Calculated properties

At the DFT (r2SCAN) level, the (001) face of SrCaMgP2 in Cmc2_1, No. 36 (remark: may be polar) shows a surface energy γ of 0.82 J m-2.
According to DFT (r2SCAN), the (001) surface of W5Mn4Ru in P4/mmm has a surface energy γ of 2.95 J m-2.
At the DFT (r2SCAN) level, the (102) face of chalcopyrite copper aluminium disulphide in I-42d, No. 122 shows a surface energy γ of 0.71 J m-2.
According to DFT (r2SCAN), the (131) surface of HfZr3Se6 in C2/m has a surface energy γ of 0.55 J m-2.
At the DFT (r2SCAN) level, the (100) face of Ni3Ga in Pm-3m, No. 221 shows a surface energy γ of 2.21 J m-2.
At the r2SCAN+U level, the (121) face of MgFeGaO4 in Imma, No. 74 (remark: may be polar) shows a surface energy γ of 1.58 J m-2.
At the DFT (r2SCAN) level, the (0001) face of YCo3Ni2 in P6/mmm, No. 191 shows a surface energy γ of 2.23 J m-2.
At the DFT (r2SCAN) level, the (0001) face of NaIrS2 in R-3m, No. 166 (remark: may be polar) shows a surface energy γ of 1.17 J m-2.
At the DFT (r2SCAN) level, the (114) face of MgAu7Al2 in I4/mmm, No. 139 shows a surface energy γ of 0.93 J m-2.
According to DFT (r2SCAN), the (211) surface of Sr4Nb4O11 in P4/mmm has a surface energy γ of 1.26 J m-2.
At the r2SCAN+rVV10 level, the (116) face of chalcopyrite zinc tin diphosphide in I-42d, No. 122 shows a surface energy γ of 1.05 J m-2.
At the DFT (r2SCAN) level, the (10-10) face of Fe5Ni2 in R-3m, No. 166 shows a surface energy γ of 2.45 J m-2.